Calculated properties

Ni2Ir2ZrHf (Pm) by r2SCAN => crystallographic density Dx 13.58 g/cc, average nearest-neighbor distance ⟨dNN⟩ 2.596 Å, Hf–neighbour distance averaged over the 15 closest atoms 3.008 Å, Zr–neighbour distance averaged over the 15 closest atoms 3.010 Å
SbAs5S3Se6 (Cm) by r²SCAN+D3(BJ) => crystallographic density Dx 5.119 g/cc, average nearest-neighbor distance ⟨dNN⟩ 2.577 Å, length of lattice vector a 6.531 Å, b 11.29 Å, unit cell dimension c 9.636 Å, conventional-cell β 103.1 deg
ZnNi3Co3Ru (Fmm2) by PBEsol => crystallographic density Dx 9.851 g/cc, average nearest-neighbor distance ⟨dNN⟩ 2.469 Å, length of lattice vector a 7.066 Å, b 7.071 Å, unit cell dimension c 14.02 Å, Ni–neighbour distance averaged over the 12 closest atoms 2.493 Å
In4Ti2Dy (I4/mmm) by PBEsol => crystallographic density Dx 8.002 g/cc, average nearest-neighbor distance ⟨dNN⟩ 2.920 Å, length of lattice vector a 7.252 Å, unit cell dimension c 5.662 Å, In–neighbour distance averaged over the 9 closest atoms 2.977 Å
TiGeO4 (I41/a) by HSE06 => crystallographic density Dx 5.445 g/cc, average nearest-neighbor distance ⟨dNN⟩ 1.802 Å, length of lattice vector a 4.675 Å, unit cell dimension c 10.30 Å, Ti–neighbour distance averaged over the 8 closest atoms 2.101 Å
Sn2Ge2RuP4 (P1) by HSE06 => crystallographic density Dx 5.649 g/cc, average nearest-neighbor distance ⟨dNN⟩ 2.408 Å, length of lattice vector a 5.195 Å, b 5.998 Å, unit cell dimension c 6.493 Å, Ge–neighbour distance averaged over the 4 closest atoms 2.435 Å
FeCuPt3Pd4 (Fmm2) by r2SCAN => crystallographic density Dx 14.38 g/cc, average nearest-neighbor distance ⟨dNN⟩ 2.675 Å, length of lattice vector a 3.881 Å, b 11.47 Å, unit cell dimension c 11.72 Å, Pt–neighbour distance averaged over the 12 closest atoms 2.737 Å
Si2As2O (Cmc21) by HSE06 => crystallographic density Dx 3.610 g/cc, average nearest-neighbor distance ⟨dNN⟩ 1.927 Å, length of lattice vector a 10.37 Å, b 6.475 Å, unit cell dimension c 6.086 Å, As–neighbour distance averaged over the 3 closest atoms 2.355 Å